Calculated properties

compound	system	theory	remark	mean cation Bader charge q_Bader in cation plane 7 [e]	mean cation Bader charge q_Bader in cation plane 8 [e]
wurtzite Zn0.67Mg0.33O(0001) sandwiched between short-circuited Ru(0001) electrodes	8 cation planes thick, ordered alloy with zigzag chains of the rarer cation, hcp Ru strained to fit the film, abrupt single-domain model, planes counted from the interface that the polarization points away from	r2SCAN+rVV10	not checked against measurements	1.40	1.23